Simulation summary

| Compound | Symmetry | System | Method | Remark | Result | lab value |
|---|---|---|---|---|---|---|
| WC | Fm-3m | - | DFT-PBE | - | density 15.44 g/cm3; mean NN distance 2.192 Å; lattice parameter a 4.384 Å; mean bond length between the W site and its 6 nearest neighbours 2.192 Å | a = 4.252 Å (β, B1 (rock-salt), single-phase cubic); WC (hexagonal, P-6m2): density = 15.77 g/cm³ (theoretical) |
| Mg2HgZnSe4 | P4mm | - | DFT-PBEsol | - | density 6.146 g/cm3; mean NN distance 2.626 Å; lattice parameter a 3.783 Å; lattice parameter c 11.90 Å; avg. 1NN shell distance (Se site) 2.682 Å | - |
| NbWAl6 | P4/mmm | - | DFT-PBEsol | - | density 5.966 g/cm3; mean NN distance 2.697 Å; lattice parameter a 3.815 Å; lattice parameter c 8.390 Å; mean bond length between the Nb site and its 12 nearest neighbours 2.807 Å | - |
| VTaC2 | P4/mmm | - | DFT-PBEsol | doubtful | density 10.63 g/cm3 | - |
| Sn7S2Se5 | R-3m | - | DFT-PBE | - | density 5.673 g/cm3; mean NN distance 2.988 Å; lattice parameter a 4.243 Å; lattice parameter c 72.67 Å; mean bond length between the Sn site and its 6 nearest neighbours 2.999 Å | - |
| rock-salt KI | - | - | DFT-r2SCAN | - | density 3.091 g/cm3; mean NN distance 3.546 Å; lattice parameter a 7.092 Å; mean bond length between the K site and its 6 nearest neighbours 3.546 Å | density = 3.115 g/cm³, a = 7.05 Å (298 K) |
| Mo2VTaO11 | R3m | - | PBE+D3(BJ) | - | density 4.471 g/cm3; mean NN distance 1.776 Å; lattice parameter a 5.553 Å; lattice parameter c 25.02 Å; mean bond length between the V site and its 6 nearest neighbours 1.880 Å | - |
| α-Sn | Fd-3m | uniaxial strain ∥ [001]: -1.6% | DFT-PBEsol | - | density 5.711 g/cm3; mean NN distance 2.820 Å; shortest bond length from Sn to its first coordination sphere 2.820 Å; longest Sn bond length in the first coordination shell 2.820 Å; average lateral strain 0.561 % | unstrained Sn (gray tin, Fd-3m): density = 5.75 g/cm³ |